First-principles data

According to hybrid DFT (HSE06), CdZn2S3 in #156 (under 1.5 GPa pressure) has a V/N of 21 Å^3/atom. At the DFT (LDA) level, MgZn8 in #139 shows a V/N of 14 Å^3/atom. At the PET-OMat-S+D3(BJ) (machine-learned potential) level, Cu2CdSiSe4 in #121 (remark: without LO-TO splitting) shows a top zone-centre optical mode of 411 cm^-1. According to DFT (r2SCAN), CdMgZn3S2Te3 in #8 has an ε∞ (isotropic average) of 6.418 and a polarization-averaged long-wavelength refractive index of 2.533. According to hybrid DFT (HSE06), Cd2Hg2ZnS5 in #119 ((001) plane strained biaxially by -0.5%) has an a of 4.073 angstrom, a c-axis length of 29.41 angstrom, a ρ of 5.799 g cm⁻³, an average nearest-neighbor distance ⟨dNN⟩ of 2.495 angstrom, a min. S–1NN distance of 2.384 angstrom and a largest S–ligand distance in the first coordination shell of 2.554 angstrom. At the r²SCAN+rVV10 level, Sn4PbSeTe4 in #8 (remark: doubtful: it includes the strain energy of another functional's geometry) shows a ΔHf of -0.4 eV per atom. According to vdW-DF-cx, ScPt2Ga in #139 has a V/N of 16 Å^3/atom. At the DFT (PBEsol) level, RbKCdS2 in #119 shows an electron effective mass m* of 0.22 m₀. At the DFT (PBEsol) level, TaTiCN in #44 (remark: without LO-TO splitting) shows a top zone-centre optical mode of 629 cm^-1. At the vdW-DF2 level, AuGa4AlSb6 in #156 shows a V/N of 33 Å^3/atom. At the DFT (LDA) level, ZrSc2Al9 in #164 shows a V/N of 16 Å^3/atom. At the AM05 level, W2Co in #140 shows a density of electronic states g(E) within roughly 0.2 eV on either side of the Fermi level of 0.841 states/eV per atom. At the HSE06+D3(BJ) level, ZrSn2S4Se2 in Cm (+1.5% biaxial strain in the (010) plane) shows a theoretical min. direct gap of 1.653 eV, a strain energy of 2.672 meV per atom and an average in-plane stress (σxx + σyy)/2 (tensile > 0) of 1.208 GPa. According to hybrid DFT (HSE06), Sc2GeO in #194 has a lowest q = 0 optical phonon frequency ν_opt (minus sign if imaginary) of 83.63 cm^-1. At the DFT (r2SCAN) level, NaMgTeI in #156 shows an a of 4.511 angstrom, a c-axis length of 7.644 angstrom, a ρ of 3.720 g cm⁻³ and an average nearest-neighbor distance ⟨dNN⟩ of 2.862 angstrom. At the DFT (PBEsol) level, RbInBr6 in #1 (remark: doubtful) shows an electron effective mass m* of 2.05 m₀. At the DFT (r2SCAN) level, Mg2CdZn2O5 in #119 shows a hole effective mass mh* harmonically averaged over directions of 1.079 m₀. At the DFT (LDA) level, rutile-type iridium oxide (under +2.25% shear between [100] and [001]) shows a density of electronic states g(E) within roughly 0.2 eV on either side of the Fermi level of 0.482 states/eV per atom. At the vdW-DF-C09 level, TaVPd2Al2 in P-4m2 (remark: without LO-TO splitting) shows a top zone-centre optical mode of 331 cm^-1. According to r²SCAN+SOC, Zr3As4 in #220 has a theoretical VBM–CBM gap of 0.0 eV. According to LDA (VWN), CuIn in P63/mmc has a density of electronic states g(E) within roughly 0.2 eV on either side of the Fermi level of 0.449 states/eV per atom and a mean carrier speed at the Fermi energy of 9.974 10⁵ m/s. At the PBEsol+SOC level, Y2Ru2Ga in #71 shows a theoretical VBM–CBM gap of 0.0 eV. According to DFT (r2SCAN), Mg3GaN in #221 has a V/N of 15 Å^3/atom. At the DFT (PBEsol) level, gallium nitride shows a θD^el of 618.9 K. Experimentally, GaN (P63mc) has a Debye temperature of 600 K (298 K). According to DFT (r2SCAN), Ga2AlP2Sb in #156 (under 6 GPa pressure) has an a of 3.925 angstrom, a c-axis length of 9.646 angstrom, a ρ of 4.519 g cm⁻³, an average nearest-neighbor distance ⟨dNN⟩ of 2.356 angstrom, a min. Ga–1NN distance of 2.307 angstrom and a largest Ga–ligand distance in the first coordination shell of 2.576 angstrom. At the DFT (PBEsol) level, Ag2CdGeS2Se2 in #42 (in the Ag2CdSiS2Se2 lattice) (remark: doubtful: the gap is so narrow that the bands may be crossed or inverted) shows a theoretical VBM–CBM gap of 0.1 eV. According to B3PW91, CsLuS2 in #194 has a theoretical VBM–CBM gap of 3.5 eV. At the MACE-MPA-0 (machine-learned potential) level, Mg2HfO4 in #74 shows a ΔHf of -3.2 eV per atom. According to PET-OMAD-S (machine-learned potential), Au2Cu in I4/mmm has a V/N of 15 Å^3/atom. According to DFT (LDA), Re4S5Se3 in P3m1 (on the lattice of W4S5Se3) has a theoretical VBM–CBM gap of 0.0 eV. According to DFT (PBEsol), Mo in Im-3m (+3% uniaxial strain along [001], other dimensions held) has a resistivity–mean free path product in the basal plane of 6.118 10⁻¹⁶ Ω m², a ρλ along the c-axis of 6.162 10⁻¹⁶ Ω m², a strain energy of 20.97 meV per atom and a uniaxial stress (tension positive) of 13.64 GPa. According to HSEsol, MgCdPt2In2 in #115 has a V/N of 21 Å^3/atom.